MgHgSi2P4 (I-4) was studied in r2SCANh, where its formation energy per atom equals -0.34 eV per atom.